Computed values

HfSnWGeO8 in Imm2 by SevenNet-l3i5 (machine-learned potential) → isotropic shear modulus μ (Hill approximation) 71.87 GPa, VRH-averaged elastic modulus E 192.4 GPa, maximum zone-centre phonon frequency ω<sub>max</sub> of the modelled cell 761.5 1/cm, ΔH<sub>mix</sub> relative to HfSn<sub>2</sub>GeO<sub>8</sub> (Immm) and HfW<sub>2</sub>GeO<sub>8</sub> (Immm) 6.405 meV atom⁻¹